Simulation summary

crystal & space group & case & theory & result \\
\hline
Si$_{0.923}$Ti$_{0.077}$C & F$\bar{4}$3m & statistically disordered mixed crystal & r²SCAN & ⟨d$_{NN}$(Si–C)⟩ 1.89 Å; ⟨d$_{NN}$(Ti–C)⟩ 2.01 Å \\
SrSi$_{0.375}$Ge$_{0.625}$O$_3$ & C2/c & statistically disordered mixed crystal & r²SCAN & ⟨d$_{NN}$(Si–O)⟩ 1.64 Å; ⟨d$_{NN}$(Ge–O)⟩ 1.75 Å \\
Ga$_{0.867}$Mo$_{0.133}$As & F$\bar{4}$3m & statistically disordered mixed crystal & r²SCAN & ⟨d$_{NN}$(Ga–As)⟩ 2.46 Å; ⟨d$_{NN}$(Mo–As)⟩ 2.50 Å \\
W0.233Mo0.767C & P-6m2 & random alloy & r²SCAN & ⟨d$_{NN}$(W–C)⟩ 2.19 Å; ⟨d$_{NN}$(Mo–C)⟩ 2.20 Å \\
Cu$_2$MgSiSe$_{2.5}$S$_{1.5}$ & Pmn2$_1$ & statistically disordered mixed crystal & r²SCAN & ⟨d$_{NN}$(Cu–Se)⟩ 2.42 Å; ⟨d$_{NN}$(Cu–S)⟩ 2.30 Å; ⟨d$_{NN}$(Mg–Se)⟩ 2.58 Å; ⟨d$_{NN}$(Mg–S)⟩ 2.48 Å; ⟨d$_{NN}$(Si–Se)⟩ 2.29 Å; ⟨d$_{NN}$(Si–S)⟩ 2.16 Å \\
GaN$_{0.927}$As$_{0.073}$ & F$\bar{4}$3m & statistically disordered mixed crystal & r²SCAN & ⟨d$_{NN}$(Ga–N)⟩ 1.96 Å; ⟨d$_{NN}$(Ga–As)⟩ 2.28 Å \\
Ga$_{0.1}$Sc$_{0.9}$TaO$_4$ & P2/c & statistically disordered mixed crystal & r²SCAN & ⟨d$_{NN}$(Ga–O)⟩ 2.02 Å; ⟨d$_{NN}$(Sc–O)⟩ 2.11 Å \\
CuIn$_{0.5}$B$_{0.5}$Se$_2$ & I$\bar{4}$2d & statistically disordered mixed crystal & r²SCAN & ⟨d$_{NN}$(In–Se)⟩ 2.59 Å; ⟨d$_{NN}$(B–Se)⟩ 2.13 Å \\
CuBS0.219Se1.781 & I-42d & random alloy & r²SCAN & ⟨d$_{NN}$(Cu–S)⟩ 2.27 Å; ⟨d$_{NN}$(Cu–Se)⟩ 2.38 Å; ⟨d$_{NN}$(B–S)⟩ 1.96 Å; ⟨d$_{NN}$(B–Se)⟩ 2.09 Å \\
GeSnS (50% Ge) & Pnma & statistically disordered mixed crystal & r2SCAN+rVV10 & ⟨d$_{NN}$(Ge–S)⟩ 2.44 Å; ⟨d$_{NN}$(Sn–S)⟩ 2.64 Å \\
Fe$_{0.5}$Ni$_{0.5}$B & Cmcm & statistically disordered mixed crystal & r²SCAN & ⟨d$_{NN}$(Fe–B)⟩ 2.14 Å; ⟨d$_{NN}$(Ni–B)⟩ 2.15 Å \\
MgW$_{0.9}$Mo$_{0.1}$O$_4$ & P2/c & statistically disordered mixed crystal & r²SCAN & ⟨d$_{NN}$(W–O)⟩ 1.94 Å; ⟨d$_{NN}$(Mo–O)⟩ 1.95 Å \\